At the r²SCAN+rVV10 level, a shorted capacitor of polar (Pca21) Hf0.5Zr0.5O2 (001) between Mo(110) electrodes (8 cation planes thick, ordered alloy, bcc Mo strained to fit the film, abrupt single-domain model, polarization counted from cubic fluorite, with W in place of the metal of the electrode's first plane at its top interface, polarized toward the top interface, at the interface that the polarization points toward) (remark: not checked against measurements) shows an areal density of contacts from the film's O to the electrode's W of 8.8 per nm², a shortest length of contacts from the film's O to the electrode's W of 2.02 Å, a mean length of contacts from the film's O to the electrode's W of 2.09 Å, an areal density of contacts from the film's Zr to the electrode's W of 15.1 per nm², a shortest length of contacts from the film's Zr to the electrode's W of 2.82 Å and a mean length of contacts from the film's Zr to the electrode's W of 3.26 Å.